Simulation summary

Si(100)-(2×1), with one Br on each dimer atom, one impact of a neutral 35 eV Ar atom, incident along the normal, aimed at a point 0.1 Å from the highest atom, which is Br, on a line that passes 0.10 Å from Br 2.1 Å above the top and 0.70 Å from Si at the top, slab at 0 K | r2SCAN molecular dynamics (remark: not checked against measurements; one trajectory, not a mean) | number of bonds of the slab remaining broken among retained atoms, after relaxation 2 | number of bonds formed in the slab between the remaining atoms after relaxation 2